Simulation summary

compound	symmetry	system	theory	remark	substitutional energy [eV]
Cu2LaZn4	I4/mmm	Ca_La defect, site fraction 1/4	r2SCAN+SOC	-	0.1
monoclinic O4SiSr2	-	Be_Si defect, site fraction 1/4	r2SCAN+D3(BJ)-ATM	-	6.1
AgIn	P6/mmm	Pb_Ag defect, site fraction 1/18	DFT (r2SCAN)	-	1.1
NbIr3	Pm-3m	Al substituting for Nb, 1 in 8	DFT (r2SCAN)	doubtful	0.7
Ta2TiSi2C5	P3m1	B substituting for C (next to 4 Si), 1 in 15	DFT (PBEsol)	-	0.7
AlGaPSb	Pm	Zn_Al defect (site 1 of 3), site fraction 1/12	DFT (PBEsol)	-	0.5
Ga2S2Te	I41md	Fe substituting for Ga, 1 in 16	DFT (LDA)	doubtful: it includes the strain energy of another functional's geometry	1.8
Ag4Zn	C2/m	Pt_Ag defect, site fraction 1/24	WC	doubtful: it includes the strain energy of another functional's geometry	-0.4
FePt2Zn	P4/mmm	Au_Fe defect, site fraction 1/8	SevenNet-0 (machine-learned potential)	-	-0.3
BaPtCu	P-6m2	Au substituting for Pt, 1 in 8	OFR2	doubtful: it includes the strain energy of another functional's geometry	0.0
Ge3Sc10Te3	P31m	Al_Ge defect, site fraction 1/9	r2SCAN+SOC	doubtful: it includes the strain energy of another functional's geometry	1.1
IrRh2Ti3	P4/mmm	Hf_Ti defect (next to 4 Ir, 4 Rh and 4 Ti), site fraction 1/12	hybrid DFT (HSE06)	doubtful: it includes the strain energy of another functional's geometry	0.0
chalcopyrite MgP2Si	I-42d	Ta_Mg defect, site fraction 1/10	vdW-DF-cx	doubtful: it includes the strain energy of another functional's geometry	3.0
H2HfTe	R3m	Sb_Te defect, site fraction 1/16	rev-vdW-DF2	doubtful: it includes the strain energy of another functional's geometry	1.4
β-GaSe	P63/mmc	Li substituting for Ga, 1 in 16	r2SCAN+D3(BJ)	doubtful: it includes the strain energy of another functional's geometry	0.7
Al3AsInP3	Pmm2	Ge_P defect (site 3 of 3), site fraction 1/12	DFT (LDA)	-	2.2
HfS3SeSn	P-1	Br_Se defect, site fraction 1/4	HSE06+D3(BJ)	doubtful: it includes the strain energy of another functional's geometry	0.0
rock-salt AsIn	Fm-3m	S_As defect, site fraction 1/16	r2SCAN+SOC	-	-1.4
MoP	P3m1	K_Mo defect, site fraction 1/18	DFT (LDA)	doubtful: it includes the strain energy of another functional's geometry	5.1
AlAsGa3Sb3	P1	Ge_Sb defect (site 2 of 3), site fraction 1/12	hybrid DFT (HSE06)	-	1.0
Mg3Pd4Y	P4/mmm	Lu_Y defect, site fraction 1/4	hybrid DFT (HSE06)	doubtful: it includes the strain energy of another functional's geometry	-0.1
Ga2La5Ru3	I213	Ge_Ga defect, site fraction 1/8	DFT (r2SCAN)	-	-0.3
AuCu3	P63/mmc	Ag substituting for Cu, 1 in 18	hybrid DFT (HSE06)	-	0.3
Al2AsBP2	I-4m2	Ge_P defect, site fraction 1/18	DFT (PBEsol)	-	1.5
orthorhombic CaGe2O5	-	vanadium substituting for Ge (6-fold site), site fraction 1/8	DFT (LDA)	doubtful: it includes the strain energy of another functional's geometry	-1.7
Ge4Mo3Si2	C2/m	As_Ge defect (next to 3 Ge, 5 Mo and 2 Si), site fraction 1/12	hybrid DFT (HSE06)	-	0.3
Ag2Al	P4/nmm	In_Ag defect (next to 12 Ag), site fraction 1/16	DFT (PBEsol)	-	-0.3
CuHfS3Tl	Cmcm	Bi_Hf defect, site fraction 1/6	hybrid DFT (HSE06)	doubtful: it includes the strain energy of another functional's geometry	5.5
beta-Ge2Mo	-	Cd_Ge defect, site fraction 1/18	DFT (r2SCAN)	-	1.5
CdHg3STe3	Pmm2	Ag_Cd defect, site fraction 1/4	MS0	doubtful: it includes the strain energy of another functional's geometry	1.2
CuGaPt2Sr	I-4m2	Ag_Cu defect, site fraction 1/5	DFT (r2SCAN)	-	0.3
C3Sn2Zr5	C2/m	B_C defect (site 2 of 2), site fraction 1/9	DFT (r2SCAN)	doubtful	0.9